First-principles data

LAK on r2SCAN geometries gives a Ga atom (bonded to 4 O; 3.89 Å from the defect) at an O vacancy holding two H (charge +2; as one H on metal and a hydroxyl; the missing O was bonded to 2 In and 1 Ga; nearest metals Ga at 1.7 Å, In at 2.0 Å, In at 2.4 Å, Ga at 3.3 Å and Zn at 3.8 Å) in amorphous InGaZnO4 with a low mass density of 4.75 g cm⁻³ (remark: such values missed their lab check; a learned potential made the glass) a quadrupole coupling C_Q of ⁷¹Ga of 24.6 MHz.